{"compound": "TiTa2Pt intermetallic", "space_group": "Ama2, No. 40", "method": "PBEsol", "lowest optical phonon at the zone centre (negative if imaginary) [cm⁻¹]": 94.87, "electron-phonon coupling constant λ": 0.325, "electrons' mean free path at 300 K [nm]": 5.502}
{"compound": "MgCdHg4Te6", "space_group": "P3m1", "method": "SevenNet-0 (machine-learned potential)", "lowest optical phonon at the zone centre (negative if imaginary) [cm⁻¹]": 14.08}
{"compound": "Ga3AlN2As2", "space_group": "R3m", "system": "on the lattice of Ga3AlN2P2", "method": "PBEsol", "lowest optical phonon at the zone centre (negative if imaginary) [cm⁻¹]": 43.89}
{"compound": "Sr4SSe3", "space_group": "R-3m, No. 166", "method": "PET-MAD-S 1.6 (machine-learned potential)", "lowest optical phonon at the zone centre (negative if imaginary) [cm⁻¹]": 62.10, "mean lattice thermal conductivity at 300 K [W/(m K)]": 7.086, "lattice thermal conductivity across the c axis at 300 K [W/(m K)]": 7.430, "lattice thermal conductivity along the c axis at 300 K [W/(m K)]": 6.397, "mean lattice thermal conductivity at 300 K with a single isotope of each element [W/(m K)]": 7.293}
{"compound": "Ti4MoAl", "space_group": "P4/mmm", "method": "PET-MAD-S 1.6 (machine-learned potential)", "lowest optical phonon at the zone centre (negative if imaginary) [cm⁻¹]": 112.7}
{"compound": "In3Ga2P4As", "space_group": "Imm2, No. 44", "system": "(001) plane strained biaxially by -1%", "method": "SevenNet-0 (machine-learned potential)", "lowest optical phonon at the zone centre (negative if imaginary) [cm⁻¹]": 46.85}
{"compound": "Cd2Zn2S3Te", "space_group": "P3m1, No. 156", "system": "in the unit cell of Mg2Zn2S3Te", "method": "PBEsol", "lowest optical phonon at the zone centre (negative if imaginary) [cm⁻¹]": 20.10}
{"compound": "Ta3Nb3As3Sb2P", "space_group": "C2", "system": "at 2 GPa", "method": "r2SCAN", "lowest optical phonon at the zone centre (negative if imaginary) [cm⁻¹]": 84.51}